We ran r2SCAN+rVV10 on wurtzite-type AlN with calcium substituted on 16.7% and hafnium on 16.7% of the cation sites ((0001) film at +2% biaxial strain, one quasi-random Al32Ca8Hf8N48 cell) and found that its mean Z* of Al normal to the c axis is 2.64 e, its mean c-axis Born effective charge of Al is 2.77 e, its mean Z* of Ca normal to the c axis is 2.14 e, its mean c-axis Born effective charge of Ca is 2.25 e, its mean Z* of Hf normal to the c axis is 3.48 e and its mean c-axis Born effective charge of Hf is 3.96 e.

When the reaction AlH3(N(CH3)3)* → AlH3* + N(CH3)3* on Al-terminated θ-CuAl2(001) precovered with 1.1 acac per nm² (1.83 nm² cell, acac: acetylacetonate) is calculated with harmonic transition-state theory on optB88-vdW//rev-vdW-DF2 (remark: the same calculation in rev-vdW-DF2 missed its lab check on clean surfaces' barriers; only an estimate, as no saddle converged; may be too fast, as any rise to the separated fragments isn't counted), the base-10 logarithm of the forward reaction rate constant in s⁻¹ at 200 °C is 3.6, the base-10 logarithm of the forward reaction rate constant in s⁻¹ at 300 °C is 5.3, the base-10 logarithm of the forward reaction rate constant in s⁻¹ at 400 °C is 6.6 and the log10 of the reactive sticking coefficient at 300 °C, neglecting site blocking by the layer is 0.0.